At the r2SCAN level, Si substituting for Co at the Σ3 (112)[1-10] symmetric tilt grain boundary in fluorite CoSi2 (0.96 solute atoms per nm²) shows a min. Si-Co interatomic distance, d_min of 2.26 Å, a minimum Si-Si distance of 2.42 Å, a Si solute Bader net charge of -0.37 e and a GB expansion along the plane normal, referenced to the clean GB of 0.06 Å.